r²SCAN with spin–orbit coupling gives Cu₃Ga₃SiSe₈ (No. 81) a SO split-off energy of 0.13 eV, a spin-splitting energy ΔE (VB) of 0.00 meV, a linear spin-splitting coefficient for holes of 0.10 eV Å and a SOC-induced conduction-band spin splitting of 0.00 meV.
r²SCAN with spin–orbit coupling predicts that Ba3TeS2 (Immm) has a SO split-off energy of 0.52 eV, a spin-splitting energy ΔE (VB) of 0.00 meV, a linear spin-splitting coefficient for holes of 0.00 eV Å, a SOC-induced conduction-band spin splitting of 0.00 meV and a spin-splitting coefficient α for conduction electrons of 0.00 eV Å.